Compound & Space group & Case & Theory & Result \\
\hline
In1 N4 Sc2 Y1 & I-4m2 & biaxial ε∥ = +2.4%, (110) plane & mBJ & calculated minimum direct band gap 1.526 eV \\
Ge1 S1 & - & two-dimensional structure, uniaxially strained in-plane by +2.4%, normal to a shortest lattice vector & DFT (LDA) & calculated bandgap 1.22 eV \\
Ag2 Au1 Mg1 & Fm-3m & - & DFT-PBE & N(E) within ~0.2 eV of EF 0.302 states/eV per atom; ⟨vF⟩ 12.30 10⁵ m/s \\
Sr2TiMoO6 & I4/m & -1.5% uniaxial strain along [100] & DFT-PBE & N(E) within ~0.2 eV of EF 0.337 states/eV per atom; spin polarization ratio near the Fermi energy 9.82 %; strain energy 2.107 meV atom⁻¹; longitudinal stress in uniaxial tension (+) or compression (−) -3.378 GPa \\
Ga4 N3 Sb1 & P-43m & - & GFN1-xTB (tight binding) & bulk modulus K 78 GPa \\
Nb3 Sb1 Sn1 Zr3 & R3 & - & PET-OMat-S (machine-learned potential) & bulk modulus K 112 GPa \\
CsCl-type ScAl & - & biaxial ε∥ = +2.4%, (001) plane & DFT-r2SCAN & N(E) within ~0.2 eV of EF 0.394 states/eV per atom; ⟨vF⟩ 4.940 10⁵ m/s; strain energy 4.798 meV atom⁻¹; average in-plane stress (tensile positive) 1.762 GPa \\
Bi2RuFeO6 & R3 & -2% biaxial strain in the (0001) plane & PET-OMat-S (machine-learned potential) & volume per atom 13.1 Å³ per atom \\
HfTi3O8 & Cm & -1% biaxial strain in the (100) plane & GFN1-xTB (tight binding) & calculated minimum direct band gap 2.020 eV \\
Cl1 Cu2 F1 & P4/mmm & - & DFT-PBEsol & lattice parameter a 3.461 Å; c-axis lattice parameter 4.458 Å; density 5.643 g/cc; mean nearest-neighbour distance 2.229 Å; smallest first-neighbour distance of fluorine 2.229 Å; longest F bond length in the first coordination shell 2.448 Å \\
Hf3TiN2 & Amm2 & - & PET-OMat-S (machine-learned potential) & volume per atom 14.7 Å³ per atom \\
Mo1 Te6 W2 & P3m1 & - & r2SCAN+rVV10 & density 8.759 g/cc; mean nearest-neighbour distance 2.722 Å; lattice parameter a 3.544 Å; c-axis lattice parameter 21.43 Å; mean bond length between the Te site and its 3 nearest neighbours 2.722 Å \\
Fe8 Hf3 W1 & P3m1 & - & DFT-PBE & N(E) within ~0.4 eV of EF 1.140 states/eV per atom; spin polarization ratio near the Fermi energy -4.05 %; maximum atom-resolved spin moment 1.706 Bohr magnetons \\
O3 Y2 & P4_2/nnm & - & SevenNet-l3i5 (machine-learned potential) & ΔE (vs. P42/mcm phase) 146.0 meV atom⁻¹ \\
Se2 Si1 & P3_121 & biaxial ε∥ = -0.5%, (0001) plane & PET-OMat-S+D3(BJ) (machine-learned potential) & minimum optical phonon frequency ω_min at the Γ point (imaginary modes negative) 35.08 cm^-1 \\
Ir1 Ru1 & P-6m2 & - & DFT (LDA) & ρ0λ within the basal plane 5.091 10⁻¹⁶ Ω m²; ρλ along the c-axis 4.744 10⁻¹⁶ Ω m² \\